Relaxed structures from a DFT study of the aqueous cleavage of the Zr-O bond of Zr(OH)3-OZr(OH)3 (a cluster model of ZrO2) by F⁻; 1 further explicit water

They can include metastable forms and fragments. Learned potentials proposed many of the starting structures.

The reactants' complex (1 F, 8 H, 8 O and 2 Zr atoms, charge -1, singlet), relaxed in B3LYP-D4 in a continuum of water:
19
pbc="F F F"
O 2.569 -0.2 0.22
Zr 1.212 0.503 1.543
O 1.857 0.614 3.435
O 0.708 2.315 0.93
O -0.292 -0.701 1.203
Zr -1.373 -1.076 -0.437
O -2.249 0.578 -1.165
O -3.027 -1.892 0.379
O -0.862 -2.724 -1.493
F -0.229 2.328 -1.526
O 0.419 -0.118 -1.66
H 3.441 0.187 0.059
H 1.686 -0.01 4.156
H 0.33 2.407 0.01
H -1.655 1.346 -1.339
H -3.671 -1.479 0.971
H -0.436 -2.711 -2.362
H 0.271 0.884 -1.676
H 1.3 -0.25 -1.248

The products' complex (1 F, 8 H, 8 O and 2 Zr atoms, charge -1, singlet), relaxed in B3LYP-D4 in a continuum of water:
19
pbc="F F F"
O -1.691 0.475 -1.602
Zr -2.445 -0.156 0.113
O -4.439 -0.348 0.181
O -1.579 -1.897 0.512
O -1.811 1.12 1.507
Zr 1.925 0.102 0.258
O 1.155 -1.783 0.526
O 3.735 0.368 -0.621
O 0.849 1.655 1.001
F 2.976 -0.163 1.987
O 0.996 0.218 -1.595
H -0.698 0.415 -1.691
H -5.064 -0.031 -0.487
H -0.586 -1.923 0.534
H 1.515 -2.319 1.248
H 3.767 0.574 -1.567
H -0.859 1.378 1.418
H 0.945 2.558 0.664
H 1.308 -0.242 -2.387

An intermediate (1 F, 8 H, 8 O and 2 Zr atoms, charge -1, singlet), relaxed in B3LYP-D4 in a continuum of water:
19
pbc="F F F"
O 1.267 0.571 -2.907
Zr 1.215 0.993 -0.91
O 1.076 -1.325 -0.892
O 1.495 2.976 -1.106
O -0.539 0.996 -0.01
Zr -1.722 0.029 1.261
O -3.587 -0.546 0.643
O -1.058 -0.327 3.163
O -0.925 -1.804 0.62
F -2.612 1.7 2.012
O 2.814 0.68 0.3
H 1.377 1.298 -3.537
H 0.289 -1.624 -0.307
H 2.167 3.487 -1.576
H 0.946 -1.73 -1.763
H -0.493 -1.096 3.323
H -1.103 -2.689 0.965
H -3.679 -1.375 0.152
H 3.074 -0.213 0.566

An intermediate (1 F, 8 H, 8 O and 2 Zr atoms, charge -1, singlet), relaxed in B3LYP-D4 in a continuum of water:
19
pbc="F F F"
O -1.853 0.609 1.177
Zr -0.559 1.676 -0.015
O 0.85 2.9 0.805
O -1.811 3.165 -0.4
O 0.841 0.04 0.488
Zr 0.673 -2.04 -0.101
O 2.197 -2.498 1.137
O -1.217 -1.992 0.542
O 1.059 -1.36 -1.993
F 0.471 -3.934 -0.769
O -0.388 1.029 -1.91
H -2.776 0.894 1.246
H 1.746 2.578 0.979
H -2.405 3.92 -0.446
H 2.174 -2.381 2.097
H -1.564 -1.11 0.823
H 0.928 -1.939 -2.758
H 1.501 0.235 1.168
H 0.133 0.208 -2.07
